First-principles data

- monoclinic ZrO2 (space group P21/c), Os on Zr's site, charge -1, spin 1/2, about C1 symmetry, nucleus: Zr with 7 O at 2.06 to 2.26 Å, 3.19 Å from the atom with the most spin: PBEsol on HSE06 geometries (remark: hardly checked against measurements for such a metal; the isotropic part is numerically unsure by about 3 MHz; the isotropic part lacks core polarization) isotropic ⁹¹Zr hyperfine coupling a -16.6 MHz
- HfZrO4 (space group Pc), W on Hf's site next to a vacancy of O, polar orthorhombic phase, Hf and Zr in alternate (001) planes, charge +1, spin 1/2, on the O site with 2 Hf and 2 Zr at a mean 2.19 Å, about C1 symmetry, nucleus: Zr with 6 O at 2.03 to 2.34 Å, 3.35 Å from the atom with the most spin: HSE06 (remark: hardly checked against measurements for such a metal; the isotropic part is numerically unsure by about 3 MHz; the isotropic part lacks core polarization) isotropic ⁹¹Zr hyperfine coupling a 6.76 MHz